DFT results

When the etch step (*O)2ZrF2 + HF(g) → (*O)ZrF3···*OH (HF adding across the Zr-O back bond; once the site has reacted with 1 HF; Zr in place of the reacting Si atom; the site also has a dative bond to *OH) on silanol-terminated alpha-cristobalite SiO2 (101) surface, 4.9 OH nm⁻², all single silanols (1.63 nm² cell) is calculated with rev-vdW-DF2//r2SCAN+rVV10 (remark: r2SCAN+rVV10 missed its lab check on barriers), the energy barrier from the adsorbed state is 0.21 eV, the apparent activation barrier relative to the separated reactants is -0.38 eV and the activation barrier in the reverse direction is 0.27 eV.
We ran r2SCAN+rVV10 on the reaction GeCl4(g) + H* → GeCl3* + HCl(g) (exchange with a surface group; the two bonds swap partners) at a surface Si atom on H-covered Si(001)-2×1 (2.36 nm² cell) (remark: not checked against measurements) and found that its energy barrier measured from the adsorbed state is 1.64 eV, its relative energy of the transition state (zero = separated reactants) is 1.32 eV, its reverse reaction barrier relative to the adsorbed product state is 1.75 eV and its overall activation energy, largest rise from any state to a later one, with desorption included is 1.64 eV.